Calculated properties

compound; symmetry; case; functional; remark; substitutional energy [eV]
ordered Ge₀.₄Si₀.₆; C2/m, no. 12; point defect In_{Ge} (next to 1 Ge and 3 Si), 1 in 12; r2SCAN; doubtful; 1.0
CdSnF6; R-3; Al substituting for Sn, 1 in 4; PET-OMat-S (machine-learned potential); -; -1.2
ordered W₀.₅Mo₀.₅Te₂; -; point defect Bi_{Mo} in a sheet, 1 in 6; PET-OMat-S (machine-learned potential); -; 2.4
Hf₂CN; P4/mmm, no. 123; point defect O_{N}, 1 in 8; PBEsol; doubtful: it includes the strain energy of another functional's geometry; -1.3
Ga4Te3Se; P-3m1; P substituting for Te (site 3 of 3), 1 in 18; MACE-MPA-0+D3(BJ) (machine-learned potential); -; 0.5
ordered CdSe₀.₇₅Te₀.₂₅; P4/mmm, no. 123; point defect Sb_{Te}, 1 in 4; PBEsol; doubtful; 1.0
ScGe2SbTe5; P3m1; Ga substituting for Ge (site 1 of 2), 1 in 8; LDA; doubtful: it includes the strain energy of another functional's geometry; -0.1
Ti₄BNS₂; P3̄m1, no. 164; point defect C_{N}, 1 in 4; PBEsol; -; 1.6
SnSi₂Ge₃; P3m1, no. 156; point defect In_{Si} (site 2 of 2), 1 in 8; vdW-DF2; doubtful: it includes the strain energy of another functional's geometry; 0.3
CaNi₂Si (calcium nickel silicide); P6₃/mmc, no. 194; point defect Cu_{Ni}, 1 in 16; PW91; doubtful: it includes the strain energy of another functional's geometry; 0.4
ordered CdSe₀.₇₅S₀.₂₅; P4̄3m, no. 215; point defect Br_{S}, 1 in 4; PBE; -; 0.3
GeSi3O8; Immm; Al substituting for Si (site 2 of 2), 1 in 9; r2SCAN; doubtful: it includes the strain energy of another functional's geometry; 0.9
intermetallic KCo₂In₉; P6/mmm, no. 191; point defect Fe_{Co}, 1 in 4; PET-OMat-S (machine-learned potential); -; 0.4
HfSeTe; P3m1, no. 156; point defect Br_{Se}, 1 in 9; PBE+D3(BJ); -; 0.0
strontium boride (SrB₆); Pm3̄m, no. 221; point defect La_{Sr}, 1 in 8; PBEsol; -; -1.0
In₂GaAl₃N₆ (indium gallium aluminum nitride); Cm, no. 8; point defect Zr_{In} (site 1 of 2), 1 in 6; SevenNet-0 (machine-learned potential); -; -3.0
intermetallic ZrV₂; I4₁/amd, no. 141; point defect Hf_{Zr}, under +2.4% of biaxial strain in the (001) plane, 1 in 8; PBEsol; -; -0.1
CuZnO₂ (copper zinc oxide); P3m1, no. 156; point defect Cl_{O} (site 2 of 6), 1 in 18; PBEsol; -; 0.7
ZrTi₂CN₂; I4mm, no. 107; point defect P_{N} (next to 2 Ti and 4 Zr), 1 in 10; PET-OMat-S (machine-learned potential); -; 4.0
Cs2KAgF6; Fm-3m; Rb dopant on a K site, 1 in 4; PET-OMat-S (machine-learned potential); -; 0.3
Ge₂Si₅; Imm2, no. 44; point defect As_{Ge} (site 4 of 4), 1 in 8; LDA; doubtful: it includes the strain energy of another functional's geometry; 0.4
Co4SiGe3; R3; Bi substituting for Si, 1 in 4; LDA; doubtful: it includes the strain energy of another functional's geometry; 3.6
TaSiC2; P3m1; In substituting for Si (site 2 of 3), 1 in 12; r2SCAN; -; 2.6
Pt3CuAl4; R3; Si substituting for Al (next to 1 Cu and 6 Pt), 1 in 16; PBEsol; -; 1.0
ordered In₀.₇₅Ga₀.₂₅Se₀.₅S₀.₅; P3m1, no. 156; point defect Te_{Se} (site 1 of 2), 1 in 8; LDA; doubtful: it includes the strain energy of another functional's geometry; 0.7
GaB₂N₃; Imm2, no. 44; point defect S_{N} (3-fold site), 1 in 15; PBEsol; -; 4.4
rutile titanium(IV) oxide; -; point defect Cl_{O}, 1 in 16; MACE-MPA-0 (machine-learned potential); -; 2.8
Ca₂ZnP₂ (calcium zinc phosphide); I4/mmm, no. 139; point defect Ag_{Ca}, 1 in 10; SevenNet-0 (machine-learned potential); -; 3.1
Mg₂ZnO₃ (magnesium zinc oxide); Immm, no. 71; point defect In_{Zn}, 1 in 5; PET-OMat-S (machine-learned potential); -; 2.1
ordered In₀.₈Ga₀.₂As₀.₄Sb₀.₆; Cm, no. 8; point defect Al_{In} (site 3 of 4), 1 in 12; r2SCAN; -; -0.2
alpha′-InAg₃; -; point defect Cd_{In}, 1 in 8; PBEsol; -; -0.1
ordered Si₂.₅Ge₀.₅N₄; Cc, no. 9; point defect O_{N} (site 8 of 8), 1 in 16; r2SCAN; -; 1.4